1. TlAlO2 in Fd-3m: HSE06@PBE calculated E_gap 3.56 eV